DFT results

- In2AlGaS4 (Cm), -0.5% biaxial strain in the (010) plane: GGA-PBEsol mean atomic volume 22.9 Å^3/atom
- AlTi2HfB (P4/mmm), in the unit cell of HfTi2InB: HSE density of states N(E) averaged over approximately EF ± 0.2 eV 0.438 states/eV per atom
- PbSrBa2Te2S2 (P2/m): MS2 (remark: doubtful) hole effective mass mh* harmonically averaged over directions 0.546 m_0
- NbScGe (P4/nmm): GGA-PBEsol bulk resistivity × MFP, c direction 10.22 10⁻¹⁶ Ω m²
- Sn4SiGe5 (Cm): BEEF-vdW density of states N(E) averaged over approximately EF ± 0.2 eV 0.054 states/eV per atom
- CaScAu2Ga2 (P-3m1), at 2 GPa: r2SCAN+SOC mean atomic volume 19.5 Å^3/atom
- TaPt5 (Cmmm): r2SCAN+rVV10 theoretical energy band gap 0.00 eV
- MgZn3Se4 (R3m), on the lattice of CdZn3Se4: HSE theoretical energy band gap 2.39 eV
- W2S3Te (P3m1), +2% [11-20] uniaxial strain, lateral dimensions fixed: rVV10 (remark: without LO-TO splitting) highest-frequency Γ mode without LO–TO splitting 394 1/cm
- InCd3Rh2 (Fmmm): GGA-PBEsol longitudinal acoustic velocity (polycrystalline average) 4.393 km s⁻¹, polycrystalline transverse sound velocity 2.352 km s⁻¹, ΘD (elastic) 286.4 K
- ZnCu2Au (P4/mmm): r²SCAN phonon-limited basal-plane resistivity at 300 K 4.489 μΩ cm, phonon contribution to the c-axis resistivity at 300 K 5.481 μΩ cm, electron-phonon coupling constant λ 0.287, electronic mean free path at T = 300 K 17.75 nm
- Al2Ga2Ca2Se3S5 (P1): GGA-PBEsol hole effective mass mh* harmonically averaged over directions 1.178 m_0, Hill-averaged shear modulus GH 15.97 GPa, polycrystalline Young's modulus (Hill) 42.96 GPa, ω_max(Γ) of the simulation cell 454.2 1/cm, νH 0.345, longitudinal acoustic velocity (polycrystalline average) 4.455 km s⁻¹
- Nb2GaAlO8 (Cm): GGA-PBEsol theoretical energy band gap 3.51 eV
- Cu3K3P2 (R-3m): GGA-PBEsol theoretical energy band gap 1.19 eV
- SnLa2Se4 (C2/m): HISS+SOC theoretical minimum direct band gap 2.002 eV
- Sn8Cu2AuNi (I4/mmm): r²SCAN density of states N(E) averaged over approximately EF ± 0.4 eV 0.412 states/eV per atom